DFT results

With WC, we obtain for PbCd2SSe2 (P-3m1) (+3.6% biaxial strain in the (0001) plane, other dimensions held) a frequency of the lowest Γ-point optical mode (negative values denote imaginary frequencies) of -44.10 1/cm.
With PET-OMat-S (machine-learned potential), we obtain for Hf2ZrTi2N5 (R3m) a frequency of the lowest Γ-point optical mode (negative values denote imaginary frequencies) of 91.52 1/cm.
Calculations on trigonal Te (P3221) (+1.6% uniaxial strain along [1-100]) with SevenNet-l3i5 (machine-learned potential) yield a frequency of the lowest Γ-point optical mode (negative values denote imaginary frequencies) of 54.85 1/cm.
Calculations on ordered W₀.₂₅Mo₀.₇₅ (No. 65) (-4.5% [010] uniaxial strain) with EAM (force field) yield a frequency of the lowest Γ-point optical mode (negative values denote imaginary frequencies) of 91.08 1/cm.